| Crystal | Method | Shortest Ir-Si distance (adsorbate Ir, surface Si) [angstrom] | Nearest-neighbour distance from adsorbate Ir to surface Ir [angstrom] | Shortest C-Si distance (adsorbate C, surface Si) [angstrom] | Shortest N-Si distance (adsorbate N, surface Si) [angstrom] | Shortest C-Ir distance (adsorbate C, surface Ir) [angstrom] | Intramolecular C–C bond length of the adsorbed species [angstrom] |
|---|---|---|---|---|---|---|---|
| Ir(CH3NC(CH2)NCH3)(CO)2 adsorbed on Si-terminated IrSi(011) (axes b < a < c) | rev-vdW-DF2 | 2.42 | 2.84 | 2.01 | 1.80 | 2.03 | 1.48 |